First-principles data

ZrO₂(1̄11) (monoclinic, hydroxylated, bridging OH at 4.5 nm⁻²), surface Zr atom (bonded to 6 O, and to O of the adsorbate; 1.7 Å below the adsorbate-free surface's top heavy atom) beside intact adsorbed BuOH, coverage 0.75 per nm² by PBEsol ΔSCF on r2SCAN+rVV10 geometries (remark: its lab check passed, but had no case like this; its calibration, in a metal, may not carry over; a bond of the surface opens; less sure for a transition metal in a compound) => Zr 3d5/2 core ionization energy (relative to the vacuum level of the surface with no adsorbate, calibrated using one experimental peak) 185.82 eV